At the r2SCAN level, Ag4La3Si4 (space group Immm, #71) shows an interband ε2 (0.5 eV) of 42, an interband ε2 (0.75 eV) of 37, an interband ε2 (1 eV) of 24, an interband ε2 (1.25 eV) of 20, an interband ε2 (1.5 eV) of 14 and an interband ε2 (2 eV) of 16.